First-principles data

Calculations on KTl₂PdF₆ in P2₁/c with DFT (r2SCAN) yield a number of 4d electrons per palladium atom in filled states of 7.9, a band center ε_4d − E_VBM of occupied Pd states of -3.02 eV, a number of 2p electrons per fluorine atom in filled states of 5.6 and a band center ε_2p − E_VBM of occupied F states of -3.62 eV.

With DFT (r2SCAN), we obtain for CaYGa₂ in Amm2 a number of 4d electrons per yttrium atom in filled states of 1.9, a DOS-weighted average of E − EF over occupied Y 4d states of -1.51 eV, a number of 4s electrons per gallium atom in filled states of 1.2, a DOS-weighted average of E − EF over occupied Ga 4s states of -5.96 eV, a number of 4p electrons per gallium atom in filled states of 2.7 and a DOS-weighted average of E − EF over occupied Ga 4p states of -1.59 eV.

With DFT (r2SCAN), we obtain for LiHgPdF6 in P42nm a number of 5d electrons per mercury atom in filled states of 9.9, a band center ε_5d − E_VBM of occupied Hg states of -4.75 eV, a number of 4d electrons per palladium atom in filled states of 7.9, a band center ε_4d − E_VBM of occupied Pd states of -2.94 eV, a number of 2p electrons per fluorine atom in filled states of 5.6 and a band center ε_2p − E_VBM of occupied F states of -3.80 eV.

With r2SCAN+U, we obtain for CaNi₂O₄ in C2/c a number of 3d electrons per nickel atom in filled states of 8.1, a band center ε_3d − E_VBM of occupied Ni states of -3.44 eV, a number of 2p electrons per oxygen atom in filled states of 5.1 and a band center ε_2p − E_VBM of occupied O states of -2.86 eV.

With DFT (r2SCAN), we obtain for La2Pd4Au2Ge in I4/mmm a number of 5d electrons per gold atom in filled states of 9.6, a DOS-weighted average of E − EF over occupied Au 5d states of -5.28 eV, a number of 4s electrons per germanium atom in filled states of 1.4, a DOS-weighted average of E − EF over occupied Ge 4s states of -9.73 eV, a number of 4p electrons per germanium atom in filled states of 3.0 and a DOS-weighted average of E − EF over occupied Ge 4p states of -3.69 eV.

With DFT (r2SCAN), we obtain for In₅Te in Cm a number of 5p electrons per tellurium atom in filled states of 4.2 and a DOS-weighted average of E − EF over occupied Te 5p states of -3.30 eV.

Calculations on Y₂CrB₆ in Pbam with DFT (r2SCAN) yield a number of 4d electrons per yttrium atom in filled states of 2.0, a DOS-weighted average of E − EF over occupied Y 4d states of -3.44 eV, a number of 3d electrons per chromium atom in filled states of 4.9, a DOS-weighted average of E − EF over occupied Cr 3d states of -2.15 eV, a number of 2p electrons per boron atom in filled states of 2.5 and a DOS-weighted average of E − EF over occupied B 2p states of -3.72 eV.

Calculations on Ti6C5F in C2/m with DFT (r2SCAN) yield a number of 3d electrons per titanium atom in filled states of 2.7, a DOS-weighted average of E − EF over occupied Ti 3d states of -3.32 eV, a number of 2p electrons per carbon atom in filled states of 3.4, a DOS-weighted average of E − EF over occupied C 2p states of -3.46 eV, a number of 2p electrons per fluorine atom in filled states of 5.6 and a DOS-weighted average of E − EF over occupied F 2p states of -8.76 eV.